K2NaGaH6 [Fm-3m] by DFT-PBEsol (remark: doubtful: the cell and its end members may not have kept one structure) -> energy relative to the composition-weighted average of K$_3$GaH$_6$ and Na$_3$GaH$_6$ in their Fm$\bar{3}$m forms -74.22 meV atom⁻¹